DFT results

We ran optB86b-vdW on r2SCAN geometries on gallium diffusing interstitially in hexagonal NbN in P-6m2 (remark: not checked against measurements) and found that its migration barrier within the (001) plane is 2.16 eV, its upper bound on the migration barrier for three-dimensional diffusion is 3.13 eV and its solution energy at the highest saddle point, relative to bulk Ga is 11.71 eV.
When germanium diffusion via vacancies in trigonal Ta2N in P-31m (on Ta's site, paired with a vacancy of Ta) is calculated with optB86b-vdW on r2SCAN geometries (remark: not checked against measurements; activation energies built on it missed their lab check), the diffusion barrier along [001] is 3.78 eV, the upper bound on the migration barrier for three-dimensional diffusion is 3.83 eV and the peak energy of the highest impurity–vacancy exchange step, measured from the most strongly bound impurity–vacancy pair is 3.78 eV.
We ran DFT (r2SCAN) on diffusion of the pair of substitutional Zn and a vacancy on Al sites in bulk CsCl-type IrAl (remark: not checked against measurements) and found that its activation barrier for migration is 2.58 eV.
When silicon diffusing interstitially in hexagonal VN in P-6m2 is calculated with PBEsol on r2SCAN geometries (remark: not checked against measurements), the Em (3D) is 2.52 eV and the solution energy at the highest saddle point, relative to bulk Si is 10.58 eV.
When iron diffusing interstitially in cubic ZrC in Fm-3m is calculated with DFT (r2SCAN) (remark: not checked against measurements), the Em (3D) is 1.16 eV and the solution energy at the highest saddle point, relative to bulk Fe is 6.61 eV.
We ran DFT (r2SCAN) on diffusion of the pair of substitutional S and a vacancy on Si sites along the (011) twin boundary in C54 TiSi2 (with a the shortest axis and c the longest) (remark: not checked against measurements) and found that its migration energy barrier in the [100] direction is 1.64 eV, its migration energy barrier in the [01-1] direction is 1.64 eV, its migration barrier along the easiest direction, referenced to bulk is 0.74 eV and its migration barrier in the easiest direction minus the bulk's, plus the segregation energy is 0.13 eV.
When Be migration by the vacancy mechanism in RuAl in Pm-3m (on Ru's site, paired with a vacancy of Ru) is calculated with PBEsol on r2SCAN geometries (remark: not checked against measurements; an upper bound; activation energies built on it missed their lab check), the Em (3D) is 2.46 eV and the peak energy of the highest impurity–vacancy exchange step, measured from the most strongly bound impurity–vacancy pair is 2.07 eV.
We ran RPBE on diffusion of the pair of substitutional P and a vacancy on Rh sites along the Σ5 (310)[001] symmetric tilt grain boundary in CsCl-type RhAl (remark: not checked against measurements) and found that its migration energy barrier in the [001] direction is 1.77 eV.
When cobalt diffusion via vacancies in cubic Al in Fm-3m (on Al's site, paired with a vacancy of Al) is calculated with RPBE on r2SCAN geometries (remark: not checked against measurements), the Em (3D) is 1.28 eV, the peak energy of the highest impurity–vacancy exchange step, measured from the most strongly bound impurity–vacancy pair is 1.28 eV and the solute–vacancy binding enthalpy at 0 K (positive when the pair is bound) is -0.01 eV.
When vacancy-mediated gallium diffusion on the zinc sublattice in zincblende ZnS (path: the lowest for long-range travel, charge -1) is calculated with DFT (r2SCAN) (remark: not checked against measurements), the migration energy ΔEm is 1.62 eV, the migration volume ΔVm = ∂Em/∂P is -4.5 Å^3, the biaxial strain sensitivity of the activation energy for migration, (001) plane, tension positive, signed minimum over orientations is -33 meV/%, the highest slope of migration energy vs. tensile biaxial strain in the (001) plane among hop orientations is 118 meV/%, the lowest (signed) strain coefficient of the migration energy among orientations, under uniaxial tension along [110] is -17 meV/% and the maximum strain derivative of the migration barrier over orientations, uniaxial stress along [110] (tensile strain positive) is 74 meV/%.
When chlorine diffusing interstitially in cubic Sc2O3 (path: the lowest for long-range travel, charge +1) is calculated with DFT (r2SCAN) (remark: not checked against measurements), the migration energy ΔEm is 1.83 eV.
We ran DFT (r2SCAN) on a silicon interstitial (Si_i) in tetragonal MoSi2 in I4/mmm (remark: this method missed its lab check on diffusion in compounds; a lower path may exist) and found that its activation energy for migration along [001] is 2.71 eV.
We ran DFT-PBEsol on diffusion of the pair of substitutional Si and a vacancy on Ni sites in bulk CsCl-type NiAl (remark: not checked against measurements; the defect's lowest form includes an antisite, and might come apart; a path might leave an antisite behind) and found that its activation barrier for migration is 2.38 eV.
When Fe migration by the vacancy mechanism in Nb4N3 in I4/mmm (on Nb's site, paired with a vacancy of Nb) is calculated with RPBE on r2SCAN geometries (remark: not checked against measurements; activation energies built on it missed their lab check), the migration barrier within the (001) plane is 3.07 eV, the upper bound on the migration barrier for three-dimensional diffusion is 3.10 eV and the peak energy of the highest impurity–vacancy exchange step, measured from the most strongly bound impurity–vacancy pair is 1.08 eV.
When hafnium diffusion via vacancies in cubic Ni3Si in Pm-3m (starting from Hf on Ni's site and a vacancy of Ni, whose lowest pair has Hf moved to Si's site) is calculated with PBEsol on r2SCAN geometries (remark: not checked against measurements; an upper bound; activation energies built on it missed their lab check), the Em (3D) is 1.31 eV and the peak energy of the highest impurity–vacancy exchange step, measured from the most strongly bound impurity–vacancy pair is 0.14 eV.
When diffusion of the interstitial Cu along the (10-12) twin boundary in WC-type TaN is calculated with DFT-PBEsol (remark: not checked against measurements), the migration energy barrier in the [1-210] direction is 0.50 eV and the migration energy barrier in the [10-1-1] direction is 4.88 eV.
We ran RPBE on r2SCAN geometries on gold diffusion via vacancies in cubic NbC in Fm-3m (on C's site, paired with a vacancy of C) (remark: not checked against measurements; the ideal crystal is unstable in this method; activation energies built on it missed their lab check) and found that its Em (3D) is 3.12 eV and its peak energy of the highest impurity–vacancy exchange step, measured from the most strongly bound impurity–vacancy pair is 2.91 eV.
When vacancy-mediated indium diffusion on the yttrium sublattice in cubic Y2O3 (path: the lowest for long-range travel, charge -3) is calculated with DFT (r2SCAN) (remark: not checked against measurements), the migration energy ΔEm is 2.43 eV.
We ran DFT-PBEsol on diffusion of the pair of substitutional Sn and a vacancy on Ni sites along the (011) twin boundary in MnP-type NiSi (remark: not checked against measurements; the defect's lowest form includes an antisite, and might come apart; a path might leave an antisite behind) and found that its migration energy barrier in the [100] direction is 1.80 eV, its migration energy barrier in the [01-1] direction is 2.51 eV, its migration barrier along the easiest direction, referenced to bulk is -0.66 eV and its migration barrier in the easiest direction minus the bulk's, plus the segregation energy is -1.36 eV.
When potassium diffusing interstitially in cuprite Cu2O (path: the lowest for long-range travel, charge +1) is calculated with hybrid DFT (HSE06) (remark: not checked against measurements), the migration energy ΔEm is 0.45 eV.
When sodium diffusion via vacancies in cubic Au in Fm-3m (on Au's site, paired with a vacancy of Au) is calculated with RPBE on r2SCAN geometries (remark: not checked against measurements), the Em (3D) is 0.43 eV, the peak energy of the highest impurity–vacancy exchange step, measured from the most strongly bound impurity–vacancy pair is 0.23 eV and the solute–vacancy binding enthalpy at 0 K (positive when the pair is bound) is 0.01 eV.
We ran RPBE on r2SCAN geometries on niobium diffusion via vacancies in tetragonal Ti2N in P42/mnm (on Ti's site, paired with a vacancy of Ti) (remark: not checked against measurements; activation energies built on it missed their lab check) and found that its Em (3D) is 2.73 eV and its peak energy of the highest impurity–vacancy exchange step, measured from the most strongly bound impurity–vacancy pair is 2.73 eV.
When diffusion of the Mo vacancy along the coincidence interface of tetragonal MoSi2(110) with two sheets of graphene (matched at 4:13 surface cells, rotated by 13.9°, graphene strained by 2.1% and 1.8%) is calculated with rev-vdW-DF2 (remark: the same calculation in r2SCAN missed its lab check; an idealized interface), the migration energy barrier in the [-111] direction is 2.30 eV, the in-plane diffusion barrier normal to [-111] is 2.30 eV, the migration barrier along the easiest direction, referenced to bulk is -3.11 eV and the migration barrier in the easiest direction minus the bulk's, plus the segregation energy is -5.15 eV.
When diffusion of the interstitial Cu along the Σ11 (113)[1-10] symmetric tilt grain boundary in rock-salt TiN is calculated with DFT-PBEsol (remark: not checked against measurements; a path might leave an antisite behind), the migration energy barrier in the [33-2] direction is 2.89 eV, the migration barrier along the easiest direction, referenced to bulk is -0.59 eV and the migration barrier in the easiest direction minus the bulk's, plus the segregation energy is -8.05 eV.